{"formula": "ordered AlSb₀.₅As₀.₅", "sg": "#29", "case": "2:2 superlattice", "xc": "PBE", "As–neighbour distance averaged over the 4 closest atoms [Å]": 2.503}
{"formula": "In₄N₂SbAs", "sg": "#25", "case": "2:2 superlattice", "xc": "PBEsol", "As–neighbour distance averaged over the 4 closest atoms [Å]": 2.588}